r²SCAN run on CoCu2 [No. 139] finished: total magnetic moment per atom = 0.57 μB per atom
r²SCAN run on KMn2F5 [No. 74] finished: total magnetic moment per atom = 0.00 μB per atom
r²SCAN run on Mo3Fe3SnGe [No. 6] finished: total magnetic moment per atom = 0.91 μB per atom
r²SCAN run on Rb4CdMn3F12 [No. 65] finished: total magnetic moment per atom = 0.25 μB per atom